Calculations on BiBa2O4 (space group I4/mmm) with r²SCAN yield a states at the Fermi level of 0.11 per eV per atom.
Calculations on Ni9ScGe2 (space group P4/mmm) with r²SCAN yield a mean Bader charge (Sc) of 1.50 e, a mean Bader charge (Ni) of -0.21 e and a mean Bader charge (Ge) of 0.21 e.
Calculations on ZrMoFe (space group Amm2) with r²SCAN yield a mean Bader basin volume (Zr) of 14.9 Å³, a mean Bader basin volume (Mo) of 19.4 Å³ and a mean Bader basin volume (Fe) of 15.6 Å³.
With r²SCAN, we obtain for Pd9Si2Sb (space group P4/mmm) a states at Fermi level with spin-orbit coupling of 0.32 per eV per atom.
Calculations on Fe2TmO4 (space group C2/m) with r²SCAN+U yield a plasma frequency of 1.83 eV, a rms Fermi velocity of 3.26 ×10⁵ m/s, a resistivity times mean free path of 47.7 ×10⁻¹⁶ Ω m², a lowest plasma frequency of 0.03 eV, a highest plasma frequency of 3.14 eV and a resistivity times mean free path along best axis of 16.2 ×10⁻¹⁶ Ω m².
With r²SCAN, we obtain for Au4Mg2LaCa (space group R-3m) an absorption of a small sphere in water (400 to 700 nm) of 30 μm²/μm³ and an absorption of a small sphere in water (700 to 1350 nm) of 5.3 μm²/μm³.
With r²SCAN+rVV10 shifted to the HSE06 gap, we obtain for PdTl2I2Br2 (space group Pmm2) a theoretical onset above band gap of 1.05 eV, an onset of direct absorption at 10 per μm of 2.88 eV, a direct absorption at 589 nm of 0.62 per μm and an efficiency of an ideal solar cell 0.5 μm thick by direct absorption of 10.9 %.
With r²SCAN, we obtain for CaCuAg2Al2 (space group Cmmm) a unscreened plasma energy of free electrons of 5.33 eV, a least unscreened plasma energy over polarisations of 4.18 eV, a lowest plasmon of 12.06 eV, a plasmonic quality −ε1/ε2 at 633 nm of 0.53, a sunlight absorbed by an opaque piece of 33 % and a daylight through a 10 nm film of 32 %.
Calculations on SrBa2B18 (space group P4/mmm) with r²SCAN yield a theoretical band gap of 0.0 eV.
Calculations on V2TlNaCl8 (space group R-3) with r²SCAN+U+rVV10 yield a mean electron mass of 9.30 electron masses.
Calculations on Rb2Al2O(OH)6 (space group Aea2) with r²SCAN yield a distance to the next valence band of 0.00 eV.
Calculations on triniobium octabromide (Nb3Br8) (space group P-3m1) with r²SCAN+rVV10 yield a hole mass (in the ab plane) of 7.9 m_e and a hole mass (along c) of 16 m_e.